Simulation summary

* [Fe(H$_{2}$O)$_{6}$]³⁺ + H$_{2}$PO$_{2}$⁻ ⇌ [Fe(H$_{2}$PO$_{2}$)(H$_{2}$O)$_{5}$]²⁺ + H$_{2}$O in water, ligand, in any protonation state: hypophosphite: r2SCAN-D4/SMD//B3LYP-D4 with no outer waters (remark: the same calculation in ωB97M-V/SMD missed its lab check; the method's mean absolute error on like measurements is 8.8 log units) common logarithm of the equilibrium binding constant at 25 °C 15.1
* complex formation equilibrium NH$_{3}$ + [Zn(H$_{2}$O)$_{6}$]²⁺ ⇌ [Zn(NH$_{3}$)(H$_{2}$O)$_{5}$]²⁺ + H$_{2}$O in aqueous medium: ωB97M-V/SMD//B3LYP-D4 with no outer waters (remark: this method missed its lab check; the method's mean absolute error on like measurements is 8.1 log units) common logarithm of the equilibrium binding constant at 25 °C 5.3, standard Gibbs free energy change for the reaction at 25 °C -30.2 kJ mol⁻¹
* the aqueous equilibrium [Ni(H2O)6]²⁺ + SO4²⁻ ⇌ [Ni(SO4)(H2O)5] + H2O, ligand, in any protonation state: sulfate: ωB97M-V/SMD//B3LYP-D4 with no outer waters (remark: this method missed its lab check; the method's mean absolute error on like measurements is 8.1 log units) common logarithm of the equilibrium binding constant at 25 °C 10.8, standard Gibbs free energy change for the reaction at 25 °C -61.7 kJ mol⁻¹
* the aqueous equilibrium [Cu(H2O)4]⁺ + C2O4²⁻ ⇌ [Cu(C2O4)(H2O)]⁻ + 3 H2O, ligand, in any protonation state: oxalate: ωB97M-V/C-PCM//B3LYP-D4 with no outer waters (remark: the same calculation in ωB97M-V/SMD missed its lab check) common logarithm of the equilibrium binding constant at 25 °C 13.0